Crystal	Space group	System	Theory	Remark	Work function [eV]
Te	-	(0001) film, about 12 Å thick, with S for the outermost Te	DFT-PBEsol	doubtful	6.21
MoSSe	-	As substituting for S in a sheet, 25% As	DFT-PBEsol	doubtful	5.23
NbW₂(001) surface	I4/mmm, tetragonal	4.8 Å film	DFT-PBEsol	-	4.06
Hf2Zr2Te5Se3	-	sheet	DFT-PBE	-	4.89
ordered Ta₀.₅Nb₀.₅B(010) surface	Amm2, orthorhombic	9.8 Å film	DFT-PBEsol	-	4.15
TiCoNi₂Al₂(010) surface	Amm2, orthorhombic	8.1 Å film	r²SCAN+rVV10	-	4.67
211 MAX phase Zr₂AlC(11-20) surface	-	6.5 Å film	DFT-PBEsol	-	3.00
TiNbGe₂Si₂(100) surface	C2, monoclinic	8.5 Å film	DFT-PBE	-	4.21
MnP-type PdSi(100) surface	Pnma, orthorhombic	13.9 Å film	DFT-PBE	-	4.87
Hf3C2N	C2/m	(100) surface, 20.5 Å film	DFT-PBEsol	-	3.12
ordered Ta₀.₅Nb₀.₅W(001) surface	C2/c, monoclinic	9.2 Å film	DFT (LDA)	-	4.54
LiZn	-	(111) film, about 14 Å thick	DFT-r2SCAN	-	2.94